Calculated properties

Calculations on InAlSb2 (P3m1) with DFT (PBEsol) yield a calculated smallest direct gap of 0.409 eV. With HSE06@PBE, we obtain for La2YAl3O9 (Cmmm) a calculated smallest direct gap of 5.287 eV. With GLLB-SC, we obtain for Cs₂PdI₂F₄ (C2/m, #12) a calculated smallest direct gap of 1.658 eV. Calculations on Sn₂Ge₂SSe₃ (Pm, #6) with PBEsol0 yield a calculated smallest direct gap of 1.979 eV.